Simulation summary

At the DD-r2SCAN level, W on Hf's site in monoclinic HfO2 in P21/c (net spin 2 μB at charge -2 and 1 μB at charge -3, in a metastable form at charge -3) (remark: one charge is never the lowest (negative U); the same atoms are lower as another defect) shows a mass-weighted structural difference ΔQ = (Σ mi ΔR_i²)^½ between charge states -2 and -3 of 3.83 amu^½ Å and a maximum displacement of any atom between the q = -2 and q = -3 geometries of 0.24 angstrom.